At the the RPA on a reaction (on r2SCAN's orbitals, with some energies from r2SCAN+rVV10) level, RbInTe2 [I4/mcm, no. 140] (remark: with the correction of another form of a product) shows a RPA-calculated energy liberated on incorporation of O2 of 4.45 eV per molecule. According to the RPA on a reaction (on r2SCAN's orbitals), AlSiP3 [Pnma, no. 62] has a RPA-calculated energy liberated on incorporation of O2 of 9.12 eV per molecule.